Within r2SCAN+rVV10, the (20-1) face of Bi2OCl2F2 (P-1, no. 2) is found to have a surface energy per unit area of 0.27 J m⁻².
The (111) surface of ScMgTl (Cmmm) was studied in r2SCAN, where its surface energy per unit area equals 1.02 J m⁻².
Within r2SCAN, the (110) surface of LaMgAl (Imma) is found to have a surface energy per unit area of 1.04 J m⁻².